First-principles data

YFe3Al9 (C2/m), (021) surface
functional: DFT (r2SCAN)
surface energy: 1.42 J/m^2